DFT results

Q: What does DD-r²SCAN give for Li on Zn's site next to N on O's site in InGaZnO4 in P2/m (with its cations ordered, on the O site with 2 Ga + 2 Zn neighbours at a mean 2.03 Å, net spin 1 μB at charge +3 and 2 μB at charge +2, in a metastable form at charge +3) (remark: it has rearranged away from the named sites; one charge is never the lowest (negative U); such barriers missed their lab check, and real ones can be far lower)?
A: The classical capture barrier from the configuration-coordinate curves (hole capture at charge +2) is 0.23 eV.

Q: What does DFT-HSE06 give for a Mg dopant on an Al site adjacent to an Al vacancy (Mg(Al)–V(Al)) in w-aluminum nitride (N↑ − N↓ equivalent to 2 μB at q = -2 and 1 μB at q = -3) (remark: the pair isn't bound at some charges; from an extrapolated curve; such barriers missed their lab check, and real ones can be far lower)?
A: The classical capture barrier from the configuration-coordinate curves (electron capture at charge -2) is 1.16 eV.

Q: What does DFT-r2SCAN give for a vacancy of Hf next to a vacancy of O in monoclinic HfO2 in P21/c (on the O site with 3 Hf neighbours at a mean 2.08 Å, net spin 0 μB at charge -2 and 1 μB at charge -3, in a metastable form at charge -3) (remark: such barriers missed their lab check, and real ones can be far lower)?
A: The classical capture barrier from the configuration-coordinate curves (electron capture at charge -2) is 0.24 eV.

Task: estimate the DD-r²SCAN result for an O dopant on an As site adjacent to the H interstitial (O(As)–H(i)) in zinc blende gallium(III) arsenide (N↑ − N↓ equivalent to 0 μB at q = +2 and 1 μB at q = +1) (remark: one charge is never the lowest (negative U); one vibration describes it poorly; such barriers missed their lab check, and real ones can be far lower).
Answer: classical capture barrier from the configuration-coordinate curves (hole capture at charge +1) 0.00 eV and Marcus capture barrier (hole capture at charge +1) 0.00 eV

Task: estimate the DD-r²SCAN result for B at a substitutional site adjacent to a Si interstitial (B(Si)–Si(i)) in diamond cubic silicon (N↑ − N↓ equivalent to 0 μB at q = +1 and 1 μB at q = 0) (remark: one charge is never the lowest (negative U); the carrier changes its orbital on the way; such barriers missed their lab check, and real ones can be far lower).
Answer: classical capture barrier from the configuration-coordinate curves (hole capture at charge 0) 0.09 eV

Task: estimate the DFT-r2SCAN result for a N dopant on a C site adjacent to an O dopant on a C site (N(C)–O(C)) in 4H-silicon carbide in #186 (hexagonal and quasi-cubic C sites, net spin 0 μB at charge +1 and 1 μB at charge 0, metastable configuration at charge +1) (remark: one charge is never the lowest (negative U); from an extrapolated curve; such barriers missed their lab check, and real ones can be far lower).
Answer: classical capture barrier from the configuration-coordinate curves (electron capture at charge +1) 0.16 eV, Marcus capture barrier (electron capture at charge +1) 0.13 eV and Marcus capture barrier (hole capture at charge 0) 0.84 eV

Q: What does DFT-r2SCAN give for a Zn dopant on an Al site (Zn(Al)) in α-aluminium oxide (N↑ − N↓ equivalent to 2 μB at q = +1 and 1 μB at q = 0) (remark: the carrier changes its orbital on the way; a real capture probably passes through an excited state; such barriers missed their lab check, and real ones can be far lower)?
A: The classical capture barrier from the configuration-coordinate curves (hole capture at charge 0) is 0.05 eV and the Marcus capture barrier (hole capture at charge 0) is 0.05 eV.

Q: What does DD-r²SCAN give for Pd on Ti's site in rutile TiO2 in P42/mnm (net spin 2 μB at charge +2 and 1 μB at charge +1) (remark: the same atoms are lower as another defect; depends on the cell's size; the host also self-traps holes; from an extrapolated curve; such barriers missed their lab check, and real ones can be far lower)?
A: The classical capture barrier from the configuration-coordinate curves (hole capture at charge +1) is 0.07 eV and the Marcus capture barrier (hole capture at charge +1) is 0.07 eV.

Task: estimate the DFT-r2SCAN result for a Pd dopant on a Zr site (Pd(Zr)) in monoclinic zirconium oxide in #14 (N↑ − N↓ equivalent to 0 μB at q = 0 and 1 μB at q = -1) (remark: from an extrapolated curve; such barriers missed their lab check, and real ones can be far lower).
Answer: classical capture barrier from the configuration-coordinate curves (electron capture at charge 0) 0.45 eV

Q: What does DD-r²SCAN give for a Co dopant on an In site (Co(In)) in bixbyite indium sesquioxide in #206 (In site in a shell of 6 O, mean radius 2.18 Å, charge states +1 and 0 with net moments of 3 μB and 4 μB respectively, the +1 state being metastable) (remark: such barriers missed their lab check, and real ones can be far lower)?
A: The classical capture barrier from the configuration-coordinate curves (electron capture at charge +1) is 0.51 eV and the Marcus capture barrier (electron capture at charge +1) is 1.08 eV.

Q: What does DFT-HSE06 give for a Sb dopant on a Hf site (Sb(Hf)) in ordered Hf0.5Zr0.5O2 in #7 (M_tot = 0 μ_B at q = -3, M_tot = 1 μ_B at q = -4, metastable state at q = -4) (remark: one charge is never the lowest (negative U); the same atoms are lower as another defect; from an extrapolated curve; such barriers missed their lab check, and real ones can be far lower)?
A: The classical capture barrier from the configuration-coordinate curves (electron capture at charge -3) is 0.34 eV and the Marcus capture barrier (electron capture at charge -3) is 0.33 eV.

Task: estimate the HISS result for a Rh dopant on a Sn site (Rh(Sn)) in cassiterite (stannic oxide) (N↑ − N↓ equivalent to 1 μB at q = 0 and 0 μB at q = -1) (remark: such barriers missed their lab check, and real ones can be far lower).
Answer: classical capture barrier from the configuration-coordinate curves (electron capture at charge 0) 0.18 eV, Marcus capture barrier (electron capture at charge 0) 0.19 eV, classical capture barrier from the configuration-coordinate curves (hole capture at charge -1) 1.09 eV and Marcus capture barrier (hole capture at charge -1) 0.99 eV